Calculated properties

When the point defect Ge_As in SbAs3Se6 (P21/m, #11) (Wyck. 2e, frac. coords 0.91 0.25 0.15, defect's lowest-energy growth limit) is calculated with r²SCAN+rVV10 with HSE06 band edges, the energy of defect formation with the Fermi level at the gap centre is 0.28 eV.
We ran r²SCAN with HSE06 band edges on the point defect Li_Sr in SrCaNF (R3m, #160) (defect formation energy minimized over growth conditions) (remark: further charges may be stable) and found that its energy of defect formation with the Fermi level at the gap centre is 0.67 eV.
When the point defect Fe_Ga in Sr3Ga2P4 (C2/c, #15) (defect formation energy minimized over growth conditions) is calculated with r²SCAN with HSE06 band edges, the energy of defect formation with the Fermi level at the gap centre is 0.67 eV.
When the point defect V_In in 2H-copper indium oxide (defect formation energy minimized over growth conditions) is calculated with r²SCAN with HSE06 band edges (remark: further charges may be stable), the energy of defect formation with the Fermi level at the gap centre is 4.46 eV.